Calculated properties

Formula & Symmetry & Case & Method & Remark & Hole effective mass (harmonic mean over directions) [m_e] \\
\hline
SnSi2Ge3 & Imm2 & - & RPBE & doubtful: the gap is so narrow that the bands may be inverted & 0.059 \\
HfZr$_{4}$O$_{10}$ & R-3m, No. 166 & at 20 GPa & r2SCAN+D3(BJ)-ATM & - & 0.709 \\
GaAlPSb & Pmm2, No. 25 & - & SCAN & - & 0.181 \\
GeSb$_{2}$S$_{2}$Te$_{2}$ & - & two-dimensional structure, biaxial in-plane strain ε = -1.6% & LDA & - & 2.344 \\